Crystal; System; Theory; Remark; Result
Mo/o-Hf0.5Zr0.5O2/Mo stack in short circuit ((001)-oriented Pca2_1 film, (110)-oriented metal); 8 cation planes thick, ordered alloy, bcc Mo strained to fit the film, single domain, polarization counted from cubic fluorite, with Ge in place of all the outermost cations at its top interface, polarized toward the top interface, at the interface that the polarization points toward; r²SCAN+rVV10; "not checked against measurements; an interface reacted"; "areal density of contacts between oxygen in the film and molybdenum in the electrode 17.7 per nm²; shortest O(film)–Mo(electrode) distance 1.99 Å; average O(film)–Mo(electrode) bond length 2.12 Å; areal density of contacts between germanium in the film and molybdenum in the electrode 17.7 per nm²; shortest Ge(film)–Mo(electrode) distance 2.48 Å; average Ge(film)–Mo(electrode) bond length 2.85 Å"
a shorted capacitor of polar (Pca21) ZrO2 (001) between Mo(110) electrodes; 8 cation planes thick, bcc Mo strained to fit the film, abrupt single-domain model, polarization counted from cubic fluorite, with 1/2 O added for each outermost cation at its top interface, polarized away from the top interface, at the interface that the polarization points toward; r²SCAN+rVV10; "not checked against measurements; the film reconstructed here"; "areal density of contacts between oxygen in the film and molybdenum in the electrode 11.3 per nm²; shortest O(film)–Mo(electrode) distance 2.10 Å; average O(film)–Mo(electrode) bond length 2.17 Å; areal density of contacts between zirconium in the film and molybdenum in the electrode 27.5 per nm²; shortest Zr(film)–Mo(electrode) distance 2.79 Å; average Zr(film)–Mo(electrode) bond length 3.23 Å"